Within PET-OMat-S (machine-learned potential), CeYNi2Bi2 (P-4m2) is found to have an elastic constant C44 of 34.62 GPa, a Poisson's ratio (Hill average) of 0.262, a longitudinal speed of sound in a polycrystal of 3.869 km/s, a transverse speed of sound in a polycrystal of 2.199 km/s and an elastic Debye temperature of 254.4 K.

Within SevenNet-0 (machine-learned potential), Y2MnPt3Si4 (P-4m2) is found to have a formation energy of -1.0 eV per atom.

Within PBEsol, ordered Hf0.5Ti0.5WSi2 (Pmmm) is found to have a density of states within about 0.2 eV of the Fermi level of 0.521 states/eV per atom.

AgZn2GaO4 (Aem2) was studied in MVS, where its onset of strong absorption (10 per μm) equals 3.042 eV, its reflectance at 589 nm equals 12.52 %, its refractive index at 589 nm equals 2.046, its extinction coefficient at 589 nm equals 0.279, its refractive index at 193 nm equals 2.009 and its extinction coefficient at 193 nm equals 0.554.